Computed values

DFT (PBEsol) predicts that B1 In1 Sb2 (P-4m2) (+3% equibiaxial strain in (100)) has a c lattice constant of 6.359 Å, a crystal density of 5.907 g/cc, an average nearest-neighbor distance of 2.470 Å, a smallest first-neighbour distance of indium of 2.791 Å, a first-shell In bond distance (max.) of 2.812 Å and a strain perpendicular to the (100) plane of -3.740 %.
EAM (force field) gives Co3 Fe1 Pt4 (P-4m2) (+0.75% equibiaxial strain in (001)) an elastic strain energy of 0.668 meV per atom and an average in-plane stress (tensile positive) of 1.070 GPa.
DFT (PBEsol) gives ordered Ge1.5Si1.5N4 (C2) (-3% equibiaxial strain in (100)) a mean atomic volume of 10 Å³ per atom.
DFT (PBE) gives ordered NaCl0.75Br0.25 (I4/mmm) (+0.75% equibiaxial strain in (100)) a calculated minimum direct band gap of 4.665 eV.
rev-vdW-DF2 predicts that Ge2 Sb1 Sc1 Te5 (P3m1) (+3% equibiaxial strain in (0001)) has a hole eff. mass (directional harmonic avg.) of 0.123 m₀, an elastic strain energy of 12.34 meV per atom and an average in-plane stress (tensile positive) of 2.196 GPa.
DFT (PBE) predicts that C2 Mo1 Si1 (P-4m2) (+1% equibiaxial strain in (001)) has a mean atomic volume of 12 Å³ per atom.
DFT (PBEsol) gives Cd1 Ge2 O6 Zn1 (R3) (remark: doubtful: it includes the strain energy of another functional's geometry) a ΔHf of -1.6 eV atom⁻¹.
Tersoff (force field) gives ordered Ge0.8Si0.2 (C2/m) (-0.8% equibiaxial strain in (100)) an elastic strain energy of 1.598 meV per atom and an average in-plane stress (tensile positive) of -1.475 GPa.